First-principles data

monoclinic Sc$_{4}$InAlN$_{6}$ (space group Pm), neutral V$_{N}$ defect (next to 2 Al, 1 In and 3 Sc), calculated in a cell of 24 atoms by r²SCAN -> average nearest-neighbor outward relaxation at the defect site 0.048 Å, maximum host-atom displacement Δr$_{max}$ 0.378 Å